First-principles data

Q: What does HSE give for Mg5Ag6Al (space group Immm)?
A: The density of states N(E) averaged over approximately E_F ± 0.4 eV is 0.236 states/eV per atom.

Q: What does rev-vdW-DF2 give for cubic AsS2 (space group Pa-3, No. 205)?
A: The density of states N(E) averaged over approximately E_F ± 0.4 eV is 0.706 states/eV per atom, the Voigt–Reuss–Hill shear modulus is 14.11 GPa, the Young's modulus (Voigt–Reuss–Hill average) is 39.77 GPa, the energy relative to the P21 phase is 283.2 meV per atom, the ν (Hill average) is 0.410 and the longitudinal sound velocity v_l (polycrystalline) is 4.836 km s⁻¹.